First-principles data

HSE06 hybrid DFT gives the (110) face of W₂PtPd₃ (space group Pmm2) (6.8-Å-thick slab) a DOS within ~0.2 eV of EF of 0.535 states/eV per atom.
SCAN+rVV10 predicts that a neutral Hf vacancy (next to 4 C and 2 N) in Hf8C5N3 (space group R-3m) (32-atom cell, from the pure elements) (remark: doubtful: it includes the strain energy of another functional's geometry) has an energy of formation of 6.80 eV.
optB88-vdW gives LaRhSi₂ (space group P2₁/m) a DOS within ~0.2 eV of EF of 0.649 states/eV per atom.
DFT (PBEsol) gives a neutral O interstitial defect (Oᵢ) in Ta₄CuGa (space group P4/mcc) (24-atom cell, chemical potentials of the pure elements) an energy of formation of -2.86 eV.
DFT (PBEsol) gives Ga4Al6P5Sb5 (space group Cm) a ΔHf of -0.22 eV/atom.
Measurements on undoped MnF2 (rutile, P42/mnm) find a band gap of 9.0 eV. DFT-LDA predicts that a neutral Mn monovacancy (V_Mn) in alpha-PbO2-type MnF₂ (supercell of 24 atoms) (remark: doubtful) has a calculated maximum gap around the Fermi energy of 1.091 eV.
HSE06 hybrid DFT gives Cu substituting for Nb in A15 Nb3Si (space group Pm-3n) (1 in 24) a DOS within ~0.4 eV of EF of 0.694 states/eV per atom.
r2SCAN meta-GGA gives Sc₄C₂F₃ (space group P-3m1) (remark: doubtful: it includes the strain energy of another functional's geometry) a ΔHf of -2.34 eV/atom.
HSEsol gives the (11-20) face of KHBr₂ (space group P6₃/mmc) (5.1-Å-thick slab) an electron affinity χ of 1.80 eV.
r2SCAN meta-GGA gives the (110) face of Ti₂VFe (space group P4/mmm) (6.2-Å-thick slab) (remark: doubtful) a total magnetic moment per atom of 0.44 Bohr magnetons per atom.
HISS predicts that a neutral Ta vacancy (site 1 of 4) in Ta5MoN6 (space group P-6) (36-atom cell) has a DOS within ~0.4 eV of EF of 0.150 states/eV per atom.
DFT (PBEsol) gives Al₂YBiO₆ (space group Cm) a mh* (harmonic average over directions) of 1.465 m_e.
SOGGA predicts that the (100) face of Ru₃PtNi₂ (space group Pmma) (7.4-Å-thick slab) has a work function φ of 5.12 eV.
DFT (PBEsol) predicts that Ga substituting for In (site 1 of 3) in AuInBi (space group P3m1) (1 in 12) has a DOS within ~0.4 eV of EF of 0.392 states/eV per atom.
HSE06 hybrid DFT predicts that CaAu₂ (space group Imma) has a DOS within ~0.4 eV of EF of 0.277 states/eV per atom.
HSE06 hybrid DFT predicts that In₃GaAs₄ (space group Amm2) has an average volume per atom of 28.6 Å³/atom.
HSE06 hybrid DFT predicts that the (110) face of NbRu₃Ge₂ (space group P4/mmm) (6.3-Å-thick slab) (remark: doubtful: it includes the strain energy of another functional's geometry) has an E_surf of 1.71 J m⁻².
DFT (PBEsol) predicts that a neutral Cd monovacancy (V_Cd) (next to 4 S and 2 Se) in Cd₃ZnS₂Se₂ (space group Amm2) (supercell of 32 atoms) has an average outward displacement of the defect's nearest neighbors of -0.052 angstrom and a max. displacement of host atoms of 0.423 angstrom.
DFT (PBEsol) predicts that a neutral Zr monovacancy (V_Zr) (site 1 of 2) in Zr₂InS₄ (space group P2/m) (28-atom cell, chemical potentials of the pure elements) has an energy of formation of 4.39 eV.
MACE-MPA-0 (machine-learned potential) gives CaAu₂AgAl₂ (space group P-3m1) an isotropic shear modulus μ (Hill approximation) of 30.79 GPa, an aggregate Young's modulus Y (VRH) of 79.75 GPa, an elastic tensor component C11 of 139.7 GPa, an elastic tensor component C12 of 60.42 GPa, an elastic tensor component C13 of 42.44 GPa and an elastic tensor component C33 of 65.88 GPa.
DFT (PBEsol) predicts that a neutral Te monovacancy (V_Te) (site 4 of 9) in a sheet of Hf₄ZrSTe₉ (supercell of 30 atoms) has a thickness d from the bottommost to the topmost atom of 4.143 angstrom, an average outward displacement of the defect's nearest neighbors of 0.392 angstrom and a max. displacement of host atoms of 0.432 angstrom.
DFT-LDA predicts that a neutral N monovacancy (V_N) (site 3 of 5) in Ga₅AlN₅P (space group Cm) (36-atom cell, chemical potentials of the pure elements) (remark: doubtful: it includes the strain energy of another functional's geometry) has an energy of formation of 2.90 eV.
DFT (PBEsol) gives the (100) face of AgZnPS₄ (space group I-4) (11.3-Å-thick slab) an electron affinity χ of 3.69 eV.
r2SCAN meta-GGA gives ErCrO4 (space group I41/a) a total magnetic moment per atom of 0.67 Bohr magnetons per atom.